Computed values

1. pristine (-111) facet of monoclinic-phase HfO2, ordered monolayer of the phosphonic acid C2H7O3P (R-PO(OH)2 → RPO3H* + H*, R = ethyl, H* on a surface anion), surface density 4.58 molecules per nm², 2 in each cell: r²SCAN+rVV10 on rev-vdW-DF2 geometries (remark: this kind of calculation missed its lab check; such changes were mostly too negative; a proton has passed between the heads, so the equation gives their average form) surface-dipole contribution to the work function change on coating (vacuum-level step, no band bending) -1.30 eV
2. bare (0001) surface of α-Al2O3, ordered monolayer of the amine C6H7N (R-NH2 → RNH2*, R = phenyl), surface density 2.56 molecules per nm², 1 in each cell: BEEF-vdW on rev-vdW-DF2 geometries (remark: this kind of calculation missed its lab check; such changes were mostly too negative) surface-dipole contribution to the work function change on coating (vacuum-level step, no band bending) -1.23 eV
3. clean W(110), ordered monolayer of the thiol C11H22S (R-SH → RS* + ½ H2, R = undec-10-enyl), surface density 3.54 molecules per nm², 1 in each cell: rev-vdW-DF2 (remark: this kind of calculation missed its lab check; such changes were mostly too negative) work function change upon coating -1.56 eV
4. clean Cu(100), ordered monolayer of the carboxylic acid C11H5F17O2 (R-COOH → RCOO* + ½ H2, R = 1H,1H,2H,2H-perfluorodecyl), surface density 3.16 molecules per nm², 1 in each cell: optB88-vdW on rev-vdW-DF2 geometries (remark: this kind of calculation missed its lab check; such changes were mostly too negative; noisy by about 0.05 eV) work function change upon coating 0.62 eV
5. bare (10-10) surface of AlN, ordered monolayer of the thiol C8H18S (R-SH → RS* + H*, R = octyl, H* on a surface anion), surface density 4.32 molecules per nm², 2 in each cell: rev-vdW-DF2 (remark: this kind of calculation missed its lab check; such changes were mostly too negative) surface-dipole contribution to the work function change on coating (vacuum-level step, no band bending) -0.37 eV
6. clean Ru(0001), ordered monolayer of the carboxylic acid C13H23F3O2 (R-COOH → RCOO* + ½ H2, R = 12,12,12-trifluorododecyl), surface density 4.54 molecules per nm², 2 in each cell: optB88-vdW on rev-vdW-DF2 geometries (remark: this kind of calculation missed its lab check; such changes were mostly too negative; noisy by about 0.05 eV) work function change upon coating 0.41 eV
7. clean Ag(111), ordered monolayer of the phosphonic acid C4H11O3P (R-PO(OH)2 → RPO3H* + ½ H2, R = butyl), surface density 3.47 molecules per nm², 1 in each cell: rev-vdW-DF2 (remark: this kind of calculation missed its lab check; such changes were mostly too negative) work function change upon coating -0.61 eV
8. clean Pt(111), ordered monolayer of the thiol C12H10S (R-SH → RS* + ½ H2, R = biphenyl-4-yl), surface density 4.28 molecules per nm², 2 in each cell: rev-vdW-DF2 (remark: this kind of calculation missed its lab check; such changes were mostly too negative) work function change upon coating -2.28 eV